First-principles data

r²SCAN shifted to the HSE06 gap run on Na2CrTi2S6 (C2/m, #12) finished: index of refraction for b-polarized light (589 nm) = 2.58, refractive index at 589 nm for light polarized nearly perpendicular to the ab plane = 2.50, refractive index for 589 nm light polarised at an angle of 5° to the a-axis = 3.27